DFT results

| formula | system | functional | remark | harmonic frequency [cm⁻¹] |
|---|---|---|---|---|
| hydroxylated α-cristobalite SiO₂(101) (single silanols, 4.9 OH/nm²) | band of the bend of OH bonded to Hf and Zr (mixed with the Zr-O stretch of OH bonded to Hf and Zr; the 3rd highest in wavenumber of 3 such; one mode per cell) at the reacting site after the step Zr-O-H* + HfCl4 → Zr-O-HfCl3* + HCl (earlier: ZrCl4 binds at O-H and loses Cl as HCl, then H2O replaces the grafted group's Cl with OH, releasing HCl (three times)), 1.6 nm² cell | r2SCAN+rVV10 | such values missed their lab check in r2SCAN+rVV10; the product may have lower forms | 467 |